DFT results

According to r2SCAN-D4//ωB97X-D3(BJ), the dissociation of an isolated SiClBr2I molecule into SiClBrI and Br⁻ upon capture of a free electron (remark: not checked against measurements) has a thermochemical threshold E_th(0 K) of 0.31 eV.

At the LDA level, monoclinic Hf0.5Zr0.5O2, space group P21/c, doped with yttrium (12.5% of cation sites) and containing 3.12% compensating oxygen vacancies (in-plane lattice fixed to the polar phase's (001) plane at -2% biaxial strain, most stable orientation of this phase, one Hf14Zr14Y4O62 special quasirandom structure) (remark: not checked against measurements) shows a shortest edge length of the pseudo-cubic unit cell of 4.935 angstrom, a pseudocubic lattice parameter b_pc, with a_pc ≤ b_pc ≤ c_pc of 5.091 angstrom and a longest edge of the pseudocubic cell of 5.352 angstrom.